DFT results

[r2SCAN+rVV10] wurtzite-kesterite Ag2ZnSnS4, temperature: 300: maximum directional lattice thermal conductivity at 300 K from the Boltzmann transport equation with r2SCAN = 0.69 W/mK, isotope-pure κ_ph at T = 300 K, averaged over directions (BTE, r2SCAN) = 0.65 W/mK, 4ph share of heat-carrying phonon scattering at T = 300 K in vdW-corrected r2SCAN = 29 %, phonon mean-free-path at a normalised accumulated thermal conductivity of 0.5 at 300 K (Peierls–Boltzmann equation, r²SCAN) = 13.1 nm, phononic thermal conductivity κ_ph parallel to the crystallographic a axis at 300 K from the BTE at the r2SCAN level = 0.63 W/mK, b-axis κ_l at T = 300 K obtained by solving the BTE with the r²SCAN functional = 0.62 W/mK
[r2SCAN, from the optical spectrum] Ni2Ir (Cmcm): Drude plasma energy ħω_p = 3.83 eV
[DFT (r2SCAN)] Hg2Hf7O16 (R-3): net spin moment = 0.00 μB per atom
[Ziman's formula (on r2SCAN's electron-phonon coupling, with PBEsol's spin-orbit correction)] Sc2HfB6 (R-3m), spin-orbit: if heavy: relative increase in electron-phonon resistivity with temperature at 300 K in r²SCAN (spin-orbit correction included, if any) = 0.543 % per K
[DFT (r2SCAN)] Mg3Ga2SiO8 (P4332): enthalpy of formation = -2.68 eV atom⁻¹
[r2SCAN+U] SrCuF4 (I4/mcm): modulus of elasticity in shear = 27 GPa, Young's modulus = 73 GPa
[phonons alone in PBEsol, at 300 K] Ca7YPd8 (Pm-3m): electronic mean free path ℓ at T = 300 K = 25.8 nm
[r2SCAN+U] SrYMgFeO6 (Pc): largest atomic magnetic moment = 2.69 μB, net magnetization = 0.00 T, FM stabilisation energy against the most favourable competing order = -5 meV per magnetic atom
[r2SCAN, from the optical spectrum] Mg3Zr9C2N10 (P31m): Drude plasma energy ħω_p = 3.06 eV
[r2SCAN+rVV10] SiC9 (Pnnm): theoretical density = 2.57 g/cm^3, energy relative to the most stable decomposition products = 148 meV per atom, cohesion energy = 7.34 eV atom⁻¹, DOS at the Fermi level = 0.05 per eV per atom
[DFT (r2SCAN)] LaAlS3 (Pnma): enthalpy of formation = -1.88 eV atom⁻¹
[DFT (r2SCAN)] LaRh3O6 (C2/m): theoretical density = 6.75 g/cm^3, energy relative to the most stable decomposition products = 19 meV per atom, cohesion energy = 5.35 eV atom⁻¹